DFT results

Calculations on P substituting for S in InPd2S3 (space group P-3m1) (1/18 substitution) with PBEsol yield an electronic DOS in a window of about ±0.4 eV centered on the Fermi energy of 0.368 states/eV per atom.